First-principles data

ZrCl3 in P63/mcm, hexagonal / r2SCAN+rVV10 / density: 3.13 g/cm³ / energy above competing phases: 9 meV/atom / cohesive energy: 4.59 eV/atom / states at Fermi level: 0.15 per eV per atom; vs measured: ZrCl3 (phase not stated): density = 3.05 g/cm³
ScNi4In in F-43m, cubic / DFT (r2SCAN) / density: 8.21 g/cm³ / energy above competing phases: -54 meV/atom / cohesive energy: 4.57 eV/atom / states at Fermi level: 0.74 per eV per atom
ErPdGa in Pnma, orthorhombic / DFT-PBE / density: 9.76 g/cm³ / energy above competing phases: -52 meV/atom / states at Fermi level: 0.55 per eV per atom
Cs2CrTiCl6 in P2/c / r2SCAN+U / density: 3.32 g/cm³ / energy above competing phases: 2 meV/atom
SrVOF5 in P1, triclinic / r2SCAN+rVV10 / density: 4.24 g/cm³ / energy above competing phases: 16 meV/atom / cohesive energy: 5.23 eV/atom
MgBr2 in P-3m1, trigonal / DFT-PBE / density: 3.22 g/cm³ / energy above competing phases: -1509 meV/atom / cohesive energy: 2.93 eV/atom; vs measured: MgBr2 (trigonal, P-3m1): density = 3.72 g/cm³
Cs2AlH2(BH4) in Cmcm, no spin / DFT (r2SCAN) / density: 2.60 g/cm³ / cohesive energy: 2.88 eV/atom
CaVS2 in R-3m, rhombohedral / DFT (r2SCAN) / density: 3.37 g/cm³ / energy above competing phases: 70 meV/atom / cohesive energy: 4.99 eV/atom
cubic Li3Bi in Fm-3m / DFT-PBE / density: 5.02 g/cm³ / energy above competing phases: -62 meV/atom / cohesive energy: 2.38 eV/atom; vs measured: density = 5.03 g/cm³ (X-ray density)
Bi25O24Cl27 in Pm, monoclinic, no spin / r2SCAN+rVV10 / density: 6.65 g/cm³ / cohesive energy: 3.68 eV/atom
Y4AsP2 in C2/c, monoclinic / DFT-PBE / density: 4.53 g/cm³ / energy above competing phases: 8 meV/atom / cohesive energy: 5.20 eV/atom / states at Fermi level: 0.39 per eV per atom
LaIrGe3 in I4mm, tetragonal / DFT (r2SCAN) / density: 9.12 g/cm³ / energy above competing phases: -57 meV/atom / cohesive energy: 5.31 eV/atom / states at Fermi level: 0.28 per eV per atom
AgAuS in C2/m / r2SCAN+rVV10 / density: 8.37 g/cm³ / cohesive energy: 3.42 eV/atom; vs measured: AgAuS (petrovskaite): density = 9.44 g/cm³ (X-ray density)
Np2Zr3Si4 in P21, monoclinic / DFT (r2SCAN) / density: 7.76 g/cm³ / energy above competing phases: 109 meV/atom / cohesive energy: 5.65 eV/atom / states at Fermi level: 0.65 per eV per atom
K2V5O13 in C2, monoclinic / r2SCAN+U / density: 2.33 g/cm³ / energy above competing phases: 61 meV/atom
LiZr5Sb3 in P63/mcm, hexagonal / DFT (r2SCAN) / density: 7.28 g/cm³ / energy above competing phases: 92 meV/atom / cohesive energy: 4.85 eV/atom / states at Fermi level: 0.62 per eV per atom
GdOI in Pmmn, orthorhombic / r2SCAN+rVV10 / density: 6.04 g/cm³ / energy above competing phases: 135 meV/atom / cohesive energy: 5.72 eV/atom
Sr7Ti2O11 in C2/m / DFT (r2SCAN) / density: 4.94 g/cm³ / energy above competing phases: 33 meV/atom / cohesive energy: 5.86 eV/atom
CaY2ZrO6 in R3, rhombohedral / DFT (r2SCAN) / density: 4.80 g/cm³ / energy above competing phases: 35 meV/atom / cohesive energy: 7.00 eV/atom
cubic CsSnCl3 in Pm-3m / DFT (r2SCAN) / density: 3.45 g/cm³ / energy above competing phases: 27 meV/atom / cohesive energy: 3.20 eV/atom; vs measured: CsSnCl3 (monoclinic, P21/c): density = 3.45 g/cm³ (single crystal, directly measured density)
Al2SnO4 in Ama2 / r2SCAN+rVV10 / density: 4.06 g/cm³ / energy above competing phases: 108 meV/atom / cohesive energy: 5.91 eV/atom
TaBeB in P-62m, hexagonal / DFT-PBE / density: 10.74 g/cm³ / energy above competing phases: 279 meV/atom / cohesive energy: 6.44 eV/atom / states at Fermi level: 0.22 per eV per atom
ZrAu2Zn in Fm-3m, cubic / DFT-PBE / density: 12.57 g/cm³ / energy above competing phases: -15 meV/atom / cohesive energy: 3.84 eV/atom / states at Fermi level: 0.41 per eV per atom
LiFeSn in P4/nmm / DFT-PBEsol / density: 6.16 g/cm³ / states at Fermi level: 0.37 per eV per atom